{"compound": "rhombohedral AsIZn2", "space_group": "R3m, rhombohedral", "method": "PET-OMat-S (machine-learned potential)", "remark": "doubtful: it relaxed to a cell whose proportions differ from the given one's by over 8%; without LO-TO splitting", "highest optical phonon frequency at Γ [cm^-1]": 253}